With HSE06 on r2SCAN geometries, we obtain for a Zn atom (bonded to 4 O; 2.90 Å from the defect) at interstitial H (charge +1; as a hydroxyl; nearest metals Zn at 2.4 Å, Zn at 2.5 Å, In at 2.6 Å, In at 2.9 Å and Zn at 2.9 Å) in amorphous In-Zn oxide (In:Zn = 1:3) (remark: such values missed their lab check; a learned potential made the glass; includes a lasting rearrangement of the glass; the sign means little, as η is near 1) a ⁶⁷Zn NQCC (C_Q) of -18.8 MHz.
With r2SCAN ΔSCF on HSE06 geometries, we obtain for a Ga atom (bonded to 2 O at 1.83 to 1.92 Å and 2 As at 2.46 to 2.53 Å; bonded to the added O; 0.6 Å into the In0.5Ga0.5As from the interface) at a Ga dangling bond (backed by two As and one O) with added OH (charge 0; 0.2 Å into the amorphous Al2O3 from the interface) in a stack of cation-terminated In₀.₅Ga₀.₅As(001) capped with Al₂O₃ (remark: atoms' shifts narrowly missed their lab check; one small model of the interface; the alloy is an ordered stand-in) a ΔEB(Ga 2p) relative to the same atom in the defect-free system of 0.04 eV.
With HSE06-D3(BJ)//r2SCAN+rVV10, we obtain for the etch step F2(g) → F (on a further Ge) + F (on a further H), with the surface's Ge-Ge and Ge-H parted, which frees HF, with the surface's Ge-Ge formed (the first reaction of F2 near the Ge-Ge back bond of (*Ge)(*GeH)GeF2; once the site has reacted with 1 HF) on hydrogen-terminated germanium (110) with one Ge-H bond per top-layer atom (1.36 nm² surface cell) (remark: not checked against measurements) a ΔE_ads prior to reaction (< 0 when bound) of -0.06 eV and a reaction energy from separated reactants to product of -5.28 eV.
With r2SCAN+rVV10, we obtain for an isolated slab with 8 metal-atom layers built from bulk ferroelectric Pca21 Hf₀.₅Zr₀.₅O₂ in the (101) orientation (polar along c, Hf and Zr ordered in alternate layers, after adsorption of 1 HF on each face of the 37 Å² cell) (remark: not checked against measurements; it may have no barrier to the lower form; sensitive to the arrangement of H; only metastable; the k-mesh can miss a band edge) an ionization potential of the positively poled surface of 5.97 eV, an ionisation potential at the negatively polarised face of 8.18 eV, an electron affinity (EA) on the face with positive polarisation charge of 2.62 eV, an electron affinity of the negative polar surface of 4.83 eV and a calculated bandgap energy (counting any surface states) of 3.35 eV.
Calculations on Sc_Al–Nᵢ in 2H-AlN (charge +1, spin 1, about Cs symmetry, nucleus: Al with 4 N at 1.83 to 1.86 Å, 1.83 Å from the atom with the most spin) with HSE06 (remark: the isotropic part lacks core polarization) yield a smallest-magnitude principal component of A(²⁷Al) of 8.60 MHz, an intermediate-magnitude principal value of the ²⁷Al hyperfine tensor of 8.69 MHz and a largest-magnitude principal value of the ²⁷Al hyperfine tensor of 22.9 MHz.
Calculations on one impact of a neutral 50 eV Kr atom on fluorinated monoclinic HfO₂(-111) surface with 18.3 F atoms per nm² (incident along the surface normal, on a trajectory passing 1.14 Å from the F atom 1.0 Å above the top and 1.30 Å from the Hf atom 0.5 Å below the top, substrate at 0 K) with r2SCAN molecular dynamics (remark: one trajectory, not a mean) yield a kinetic energy of the atoms remaining in or on the target in the last MD frame (550 fs) of 9.50 eV, an end-of-run PE gain (after 550 fs) of 14.34 eV and an energy dissipated by the damping representing the surrounding solid by the end of the 550 fs run of 23.62 eV.
With B2GP-PLYP-D3(BJ)//ωB97X-D3(BJ), we obtain for the gas-phase dissociation MgCp(tBu) → MgCp + tBu (remark: not checked against measurements) a 0 K bond dissociation energy of 2.08 eV.
Calculations on the gas-phase dissociative electron attachment e⁻ + GeCl3(hfac) → GeCl2(hfac) + Cl⁻ (hfac: hexafluoroacetylacetonato) with ωB97M-V//ωB97X-D3(BJ) (remark: not checked against measurements) yield a thermodynamic threshold (T = 0 K) of -0.61 eV.
With r2SCAN+rVV10//rev-vdW-DF2, we obtain for Cu–CF₂C(O)CHC(CF₃)O bond cleavage in Cu(CF₂C(O)CHC(CF₃)O)*, giving Cu* and CF₂C(O)CHC(CF₃)O*, on Al/Cu-terminated η2-CuAl(001) (axes b < c < a) (remark: the same calculation in rev-vdW-DF2 missed its lab check; DFT didn't follow the whole path) a forward barrier Ea,fwd, referenced to the adsorbed reactant of 0.82 eV.
With r2SCAN+rVV10, we obtain for the reaction Ta-O + HBr → Ta-Br + H-O of one molecule with one Ta-O bond in Ta₂O₅ in non-crystalline form (lowest obtained in a survey of bonds of the same type) (remark: barely checked against measurements; a learned potential made the glass; probably about 0.2 eV too low, to judge by coupled cluster on molecules; the search is unsure in glasses with a metal; the molecule may have easier ways to react; the attacked bond doesn't fully break) a reaction barrier measured from the free molecule and the empty glass of 0.60 eV.
With transition-state theory on RPBE with r2SCAN+rVV10's prefactor, we obtain for a single indium adatom at a close-packed step of Ir(100) (remark: the same calculation in r2SCAN+rVV10 missed its lab check on barriers) a rate constant k(25 °C) per path for descent of the step by hopping of 140 s⁻¹, a rate constant k(100 °C) per path for descent of the step by hopping of 18000 s⁻¹, a rate constant k(250 °C) per path for descent of the step by hopping of 4.5e+06 s⁻¹ and a rate constant k(400 °C) per path for descent of the step by hopping of 9.6e+07 s⁻¹.
With DD-PBE0 on HSE06 geometries, we obtain for Cl_O–Ga_Al in α-Al₂O₃ (charge 0, spin 1/2, about C1 symmetry, nucleus: O with 3 Al at 1.81 to 1.91 Å, 2.47 Å from the atom with the most spin) (remark: this charge is never the stable one) a ¹⁷O isotropic hyperfine coupling constant of -17.3 MHz, an axial component of the ¹⁷O hyperfine tensor, (A∥ − A_iso)/2 of -3.05 MHz and a net spin within the atom's Voronoi cell of 0.023 electrons.
With harmonic transition-state theory on rev-vdW-DF2, we obtain for the reaction SiH3N(C(CH3)(NCH(CH3)2))(CH(CH3)2)* → iPr-amd* + SiH3* on Ni/Si-terminated NiSi(010) (axes b < a < c) (iPr-amd: N,N'-diisopropylacetamidinate) (remark: this method missed its lab check on barriers; the surface itself rearranges; the barrier may be too low, as DFT didn't follow the whole path) a log10 of the reaction probability per incident gas molecule at 300 °C of 0.0.
Calculations on C_Si–Ti_Si in beta-Si₃N₄ (q = 0) with r2SCAN yield a Bader effective charge of an individual N atom at a distance of 0.8 Å from the defect center of -1.60 e, a partial charge q from Bader analysis of one N atom 2.2 Å away from the defect center, the lower in signed value of 2 types there of -2.04 e, an average Bader charge of 2 N atoms 2.2 Å from the defect center (higher-valued of 2 types at that distance) of -1.83 e, a Bader effective charge of an individual Si atom at a distance of 2.5 Å from the defect center of 3.07 e, a Bader effective charge of an individual N atom at a distance of 2.8 Å from the defect center of -1.86 e and an average Bader charge of 2 N atoms 3.0 Å from the defect center of -2.07 e.
Calculations on Pd in place of one Al atom 4.0 Å below the Al-terminated Al3Ti(110) surface with rev-vdW-DF2 yield a height of the palladium atom over the uppermost atoms of the pristine surface of -3.88 Å, an off-centre displacement of the palladium atom of 0.08 Å, a r(Pd–nearest Al) of 2.76 Å, a r(Pd–nearest Ti) of 2.78 Å, a Bader effective charge of Pd of -1.59 e and a greatest distance moved by a host atom of 0.15 Å.
With r2SCAN+rVV10//rev-vdW-DF2, we obtain for the reaction ZrBr4(g) + 4 SiH3N(CH3)2(g) → ZrSi2(s) + 4 CH3NCH2(g) + 2 SiBr2(g) + 8 H2(g) (remark: this method missed its lab check, putting depositions too far uphill) a reaction energy from total electronic energies of 10.15 eV, a ΔrG at 200 °C, pi = 1 bar for every gas of 3.72 eV, a ΔrG at 300 °C, pi = 1 bar for every gas of 2.59 eV and a ΔrG at 400 °C, pi = 1 bar for every gas of 1.45 eV.